Formula & Space group & Case & Theory & Remark & Result \\
\hline
CaLa$_{2}$Ru & No. 12 & neutral H interstitial, 24-atom cell, μ$_{i}$ = μ$_{i}$(pure element) & r2SCAN+SOC & - & formation energy -0.8 eV \\
LiMgRh$_{8}$Zn$_{2}$Ga$_{4}$ & No. 139 & - & r²SCAN & - & volume 13 Å³ per atom \\
SrGa$_{2}$Te$_{4}$ & No. 66 & Ag at the Sr position, 1 of 4 replaced & HSE06 & - & substitution energy 4.8 eV \\
langasite-type Sr$_{3}$Fe$_{3}$Si$_{2}$NbO$_{14}$ & - & Sb at the Si position, 1 of 6 replaced & BEEF-vdW & not the ground state & net spin moment of the cell 44 μB; largest spin moment on one atom 3.914 μB \\
Sr$_{2}$CaPd$_{3}$Sb$_{4}$ & No. 115 & neutral Sr vacancy defect, 30-atom cell, μ$_{i}$ = μ$_{i}$(pure element) & PBEsol & - & formation energy 3.4 eV \\
Hf$_{3}$SSe$_{3}$Te$_{2}$ & No. 156 & Sb at the S position, 1 of 4 replaced & HSE06+D3(BJ) & - & density of states within about 0.4 eV of the Fermi level 0.151 states/eV per atom \\
PdSnSe$_{2}$ & No. 166 & - & PET-OMat-S (machine-learned potential) & - & elastic constant C44 40.58 GPa; Poisson's ratio (Hill average) 0.330; longitudinal speed of sound in a polycrystal 3.700 km/s; transverse speed of sound in a polycrystal 1.863 km/s; elastic Debye temperature 221.8 K \\
rubidium ozonide (RbO$_{3}$) & No. 14 & (0 1 0) face, t$_{film}$ = 14.1 Å & r²SCAN & - & density of states within about 0.2 eV of the Fermi level 0.670 states/eV per atom \\
iridium monoboride (IrB) & No. 62 & (0 0 1) face, t$_{film}$ = 8.1 Å & SCAN+rVV10 & - & work function 5.1 eV \\
HfSn$_{2}$S$_{4}$Se$_{2}$ & No. 12 & nanosheet, 1L nanosheet & LDA & - & electron affinity 5.8 eV \\
Ba2PdSn6 & P-3m1 & (10-10) surface, 11.9 Å film & r2SCAN+SOC & - & work function 2.9 eV \\
Sr$_{2}$MnTe$_{2}$F$_{2}$ & No. 115 & Cr at the Mn position, 1 of 4 replaced & r²SCAN & - & substitution energy 1.2 eV \\
BaCa & R-3m & - & LDA & - & density of states within about 0.4 eV of the Fermi level 1.532 states/eV per atom \\
Ti$_{3}$Mo$_{2}$Al & No. 123 & - & PET-OMat-S (machine-learned potential) & without LO-TO splitting & highest zone-center phonon 303 cm⁻¹ \\
PtSn2 & P21/c & - & r²SCAN & - & formation energy -0.4 eV per atom \\
Ni$_{2}$CuAl$_{4}$ & No. 139 & - & PBEsol+DMFT & - & largest lasting moment of a d shell in the paramagnet 0.047 μB; largest instantaneous moment of a d shell 0.938 μB; mass enhancement of the quasiparticles 1.133 \\